DFT results

## C (Fd-3m), B on C's site next to N on C's site, charge -1, spin 1/2, about Cs symmetry, nucleus: C with 4 C at 1.48 to 1.55 Å, 1.48 Å from the atom with the most spin
r²SCAN on HSE06 geometries results
remark: in a test radical the isotropic part was over 25% off the all-electron value
A_iso(¹³C): -21.0 MHz
dipolar part of the ¹³C hyperfine interaction, (A∥ − A_iso)/2: 0.83 MHz

## 4H-silicon carbide, magnesium-magnesium pair (Mg_Si–Mg_Si), 4H polytype, charge +1, spin 5/2, on the hexagonal site of Si and the quasi-cubic site of Si, about Cs symmetry, nucleus: C with 4 Si at 1.88 to 1.89 Å, 5.58 Å from the atom with the most spin, mean of 2 alike
r²SCAN on HSE06 geometries results
remark: in a test radical the isotropic part was over 25% off the all-electron value
A_iso(¹³C): 4.34 MHz
dipolar part of the ¹³C hyperfine interaction, (A∥ − A_iso)/2: 2.02 MHz